Simulation summary

| Crystal | Space group | System | Theory | Result |
|---|---|---|---|---|
| CoPd₂Te₂ | No. 72 | - | r2SCAN+rVV10 | G 44 GPa; modulus of elasticity 119 GPa |
| AsS₂ | No. 12 | - | optB86b-vdW | V/N 21 Å^3/atom |
| ThCu₆Si₂ | No. 123 | - | DFT (r2SCAN) | V/N 14 Å^3/atom |
| Ag2MgSiTe4 | I-4 | - | r2SCAN+rVV10 | Wulff-averaged surface energy 0.44 J/m^2; Wulff shape flatness 1; elongation of the Wulff shape 1.13; 5 nm particle formation energy -0.197 eV/atom |
| beta-Sr2SiO4 | P21/c | - | the study of doping limits (r2SCAN, against HSE06's band edges) | n-type doping limit below the CBM 0.87 eV |
| In₁₆O₂₄F | No. 148 | no spin | r2SCAN+rVV10 | mass density 7.10 g/cc; E_coh per atom 4.58 eV/atom; D(EF) 0.456 per eV per atom |
| MnNi₆Zn | No. 123 | - | DFT (r2SCAN) | mean E_vac for a set of vacancies 1.73 eV |
| CaTa2O6 | Pm-3 | - | r2SCAN+rVV10 | mass density 7.08 g/cc; energy relative to competing phases 95 meV per atom; E_coh per atom 7.24 eV/atom |